Simulation summary

Compound  Symmetry  Method  Density of electronic states g(E) within roughly 0.4 eV on either side of the Fermi level [states/eV per atom]
O8Ru3Ta  Cmmm  DFT (PBE)  0.594